We ran CCSD(T)//ωB97X-D3(BJ) on the gas-phase reaction e + GaCl(OH)2 → OH⁺ + GaCl(OH) + 2e (remark: not checked against measurements) and found that its thermochemical onset at 0 K is 17.32 eV. When F atom elimination from ZrH2F upon gas-phase electron capture to leave the ZrH2⁻ anion is calculated with ωB97M-V//ωB97X-D3(BJ) (remark: not checked against measurements), the thermochemical onset at 0 K is 6.23 eV. We ran r2SCAN-D4//ωB97X-D3(BJ) on the gas-phase dissociative ionization e⁻ + CoCp(CNMe) → CoCp + CNMe⁺ + 2 e⁻ (CNMe: methyl isocyanide) (remark: not checked against measurements) and found that its thermochemical onset at 0 K is 13.60 eV. We ran r2SCAN-D4//ωB97X-D3(BJ) on the gas-phase dissociative ionization e⁻ + Mo(NtBu)(OH)2 → Mo(OH)2⁺ + NtBu + 2 e⁻ (remark: not checked against measurements; a ground state's spin is unsure) and found that its thermochemical onset at 0 K is 11.66 eV. We ran B2GP-PLYP-D3(BJ)//ωB97X-D3(BJ) on the gas-phase dissociative ionization e⁻ + CF2=CFCH=CH2 → CF2CFCHCH + H⁺ + 2 e⁻ (parent molecule: 1,1,2-trifluoro-1,3-butadiene) (remark: this method's mean absolute error is over its lab check's limit) and found that its thermochemical onset at 0 K is 18.39 eV. When the electron-impact fragmentation of RhF(NH2) gas into the positive ion RhF⁺ and the negative ion NH2⁻ is calculated with CCSD(T)//ωB97X-D3(BJ) (remark: not checked against measurements; a ground state's spin is unsure), the thermochemical onset at 0 K is 11.25 eV. When the gas-phase dissociative ionization e⁻ + i-C4H10 → iBu⁺ (rearranged) + H + 2 e⁻ (parent molecule: isobutane) is calculated with B2GP-PLYP-D3(BJ)//ωB97X-D3(BJ) (remark: this method's mean absolute error is over its lab check's limit), the thermochemical onset at 0 K is 10.68 eV. We ran CCSD(T)//ωB97X-D3(BJ) on dissociative electron ionisation of isolated In(SH) (products: In⁺, SH, 2 e⁻) (remark: not checked against measurements) and found that its thermochemical onset at 0 K is 8.94 eV. When the gas-phase dissociative electron attachment e⁻ + TeO2Cl → TeOCl⁻ + O is calculated with r2SCAN-D4//ωB97X-D3(BJ) (remark: not checked against measurements; a ground state's spin is unsure), the thermochemical onset at 0 K is 0.48 eV. We ran ωB97M-V//ωB97X-D3(BJ) on the gas-phase dissociative ionization e⁻ + W(OMe)4 → W(OMe)3⁺ + OCH3 + 2 e⁻ (remark: not checked against measurements) and found that its thermochemical onset at 0 K is 9.47 eV. We ran CCSD(T)//ωB97X-D3(BJ) on dissociative electron ionisation of an isolated SbOCl3 molecule giving neutral SbCl3, O⁺ and 2 outgoing electrons (remark: not checked against measurements) and found that its thermochemical onset at 0 K is 15.96 eV. We ran PBE0-D3(BJ)//ωB97X-D3(BJ) on the gas-phase ion-pair formation e⁻ + SiH2(NH2)2 → SiH2(NH2)⁺ + NH2⁻ + e⁻ (remark: not checked against measurements) and found that its thermochemical onset at 0 K is 10.61 eV.